Computed values

According to r2SCAN, diffusion of the pair of substitutional Al and a vacancy on Si sites along the (103)[010] symmetric tilt grain boundary in C11b WSi2 (remark: not checked against measurements) has a segregation energy from the same defect in bulk WSi2 (negative if bound) of -1.50 eV.